First-principles data

compound  symmetry  system  theory  r2SCAN molecular adsorption energy of H2 [eV]
Y6CoV5O24  F222  (110) surface  r²SCAN  -0.14
ScSi(2 1 0) surface  Pnma  -  r²SCAN  -0.25
Ca2IrO4  P-62m  (10-10) surface  r²SCAN  -0.15
LiRhCdSn  R-3m  (01-12) surface  r²SCAN  -0.08
O9Ru2Sr3(10-14) surface  R-3m  -  r²SCAN  -0.08
NbTcO4  Pbcn  (130) surface  r²SCAN  -0.54
Hf6N8Nb(1 0 0) surface  Fm-3m  -  r²SCAN  -0.17
Ag7Pd(1 1 1) surface  Fm-3m  -  r²SCAN  -0.24
AuLa6Te5(01-14) surface  P-3m1  -  r²SCAN  -0.13
LaP5(0 0 1) surface  P21/m  -  r²SCAN  -0.11
Gd2S3-type O3Y2(1 0 0) surface  Pnma  -  r²SCAN  -0.11
O11Ru4Sr4(0 1 0) surface  Pm  -  r²SCAN  -0.10
HfMg3O20Ta6(1 0 0) surface  Cmm2  -  r²SCAN  -0.24
CoFeSi2(1 0 0) surface  P21  -  r²SCAN  -0.69
Mg2O15Ti7(0 0 1) surface  P21/m  -  r²SCAN  -0.12
Rb6OSeF2  R-3  (10-14) surface  r²SCAN  -0.10